{"compound": "AgAlSe2O8", "space_group": "C2/m", "system": "zinc dopant on an aluminum site, 1 in 4", "method": "r²SCAN+rVV10", "remark": "doubtful: it includes the strain energy of another functional's geometry", "energy of substitution [eV]": 5.24}
{"compound": "La4Ag6CuNi", "space_group": "Fmm2", "method": "HSE06", "calculated bandgap [eV]": 0.00}
{"compound": "ordered HfS1.5Se0.5", "space_group": "P3m1", "method": "LDA", "calculated maximum gap around the Fermi energy [eV]": 0.467, "calculated energy gap between occupied and unoccupied states [eV]": 0.467}
{"compound": "MoRu4Co", "space_group": "P-6m2", "method": "PET-OMat-S (machine-learned potential)", "elastic modulus C44 [GPa]": 123.0, "Poisson's ratio νH in the Hill approximation": 0.285, "speed of sound (longitudinal, polycrystalline) [km/s]": 6.135, "S-wave velocity of the polycrystalline material [km/s]": 3.365, "θD from the mean sound velocity [K]": 467.2}
{"compound": "La2Pd3NiGa2", "space_group": "P3m1", "system": "hafnium dopant on a lanthanum site (14-fold site), 1 in 8", "method": "HSE06", "average DOS within approximately ±0.4 eV of the Fermi level [states/eV per atom]": 0.453}
{"compound": "LaBiTe", "space_group": "Pnma", "method": "r2SCAN", "calculated bandgap [eV]": 0.42}
{"compound": "Zr4PdPt3In8", "space_group": "I4/mmm", "method": "PBEsol", "enthalpy of formation [eV per atom]": -0.44}
{"compound": "YTi6Sn4", "space_group": "R-3m", "method": "HSE06", "calculated bandgap [eV]": 0.00}
{"compound": "VAl12", "space_group": "Im-3", "system": "neutral Al vacancy, 52-atom cell, Al-rich", "method": "SevenNet-l3i5 (machine-learned potential)", "formation energy E_f [eV]": 0.93}
{"compound": "Pt2NiCu3(110) surface", "space_group": "C2/m", "system": "10.1 Å film", "method": "EAM (force field)", "γ_surf [J/m^2]": 2.61}
{"compound": "Ir2CoZn(100) surface", "space_group": "I-4m2", "system": "5.5 Å film", "method": "HSE06", "calculated bandgap [eV]": 0.00}
{"compound": "MoV3S8", "space_group": "P1", "method": "rVV10", "cell length a [Å]": 3.215, "b-axis lattice constant [Å]": 5.578, "length of lattice vector c [Å]": 12.10}
{"compound": "Al3B3P4As2", "space_group": "Cm", "method": "r2SCAN", "cell length a [Å]": 18.97, "b-axis lattice constant [Å]": 3.579, "length of lattice vector c [Å]": 6.243}
{"compound": "M-YTaO4", "space_group": "C2/c", "system": "Pd substituting for Ta, 1 in 4", "method": "r2SCAN", "cell length a [Å]": 6.897, "b-axis lattice constant [Å]": 10.91, "length of lattice vector c [Å]": 5.040, "average distance from the dopant site to its 4 nearest neighbors [Å]": 1.943, "ΔV_atom/V_atom [%]": -0.515}
{"compound": "scheelite-type yttrium vanadate", "system": "cadmium dopant on a vanadium site, 1 in 4", "method": "MVS", "total magnetization of the cell [μ_B]": 3.002, "largest atomic spin magnetic moment [μ_B]": 0.636}
{"compound": "K2GeF6", "space_group": "Fm-3m", "system": "(110) surface, 5.8 Å film", "method": "HSE06", "γ_surf [J/m^2]": 0.15}
{"compound": "NbW", "system": "(010)-cut slab, about 11 Å thick ({100} on the underlying cubic axes), with Re for the outermost W", "method": "HSE06", "workfunction [eV]": 3.85}
{"compound": "Ag2Nb3Se6Te(010) surface", "space_group": "Amm2", "system": "15.2 Å film", "method": "BEEF-vdW", "remark": "doubtful: it includes the strain energy of another functional's geometry", "γ_surf [J/m^2]": 0.80}
{"compound": "Cr2InCl6(10-11) surface", "space_group": "P-31m", "system": "12.7 Å film", "method": "r²SCAN+rVV10", "remark": "doubtful: it includes the strain energy of another functional's geometry", "γ_surf [J/m^2]": 0.14}
{"compound": "ZrTa2", "space_group": "P6_3/mmc", "system": "tungsten dopant on a tantalum site (6-fold site), 1 in 24", "method": "HSE06", "energy of substitution [eV]": -0.39}
{"compound": "SrMgSn(001) surface", "space_group": "Pnma", "system": "17.5 Å film", "method": "PBEsol+D3(BJ)", "ionization energy [eV]": 1.65}
{"compound": "Be2MgZn5S8", "space_group": "Amm2", "method": "SOGGA11", "cell volume per atom [Å3/atom]": 18.9}
{"compound": "Sc2AlNbO7", "space_group": "Cm", "method": "LDA", "remark": "doubtful: it includes the strain energy of another functional's geometry", "enthalpy of formation [eV per atom]": -3.54}
{"compound": "NaCl-type gadolinium monobismuthide", "method": "PBEsol", "calculated bandgap [eV]": 0.00}